First-principles data

formula & system & method & remark & formation energy (charge -1) [eV] \\
\hline
fluorine interstitial (F_i) in low-density amorphous InGaZnO₄, density 5.53 g/cc & site of a threefold-coordinated fluoride anion at charge -1, F–Zn distances of 1.96, 2.09 and 2.18 Å, Fermi energy at the conduction band edge, with respect to ½F₂ & HSE & a learned potential made the glass; not checked against measurements; one site in one model; includes a lasting rearrangement of the glass & -3.64 \\
interstitial Cl in amorphous In-Ga-Zn oxide (In:Ga:Zn = 1:2:1) & at a site where it rests at charge -1 as a chloride ion, with Cl bonded to In at 2.57 Å, In at 2.82 Å, Fermi level at the conduction band minimum, against ½Cl2 & HSE06 (relaxed in HSE06) & a learned potential made the glass; not checked against measurements; one site in one model & -1.16 \\